[r2SCAN meta-GGA] InGaZnO4 in a low-density amorphous state at 5.53 g/cm³, Ga atom (bonded to 4 O; 3.27 Å from the defect) at an O vacancy holding one H (charge -1; as H on metal; the missing O was bonded to 3 In and 1 Ga; nearest metals Ga at 1.9 Å, In at 2.6 Å, In at 2.7 Å, In at 3.1 Å and Ga at 3.2 Å) (remark: not checked against measurements; a learned potential made the glass; metals trap two of the electrons, and in HSE06 such forms are almost never as stable as charge +1; includes a lasting rearrangement of the glass; without the cell's charged background, about 0.2 eV higher per unit of positive charge; with the core hole its sign may differ): initial-state Ga 1s binding energy relative to the average for gallium in the defect-free film = -0.21 eV, initial-state Ga 1s core-level binding energy shift relative to the same atom in the defect-free structure = 0.12 eV
[r2SCAN+rVV10] Hf(OMe)4 adsorbed on TiN(111), with a full layer of NH in the places of the next N, coverage 1.08 × 10¹⁴ cm⁻², molecular state (remark: an idealized termination): shortest bond from adsorbate Hf to surface N = 2.38 angstrom, shortest bond from adsorbate Hf to surface H = 2.35 angstrom, smallest H-acceptor separation among surface-donated N-H···O hydrogen bonds = 1.75 angstrom, largest Δd(Hf-O) on adsorption = 0.155 angstrom, largest Δd(C-O) on adsorption = 0.011 angstrom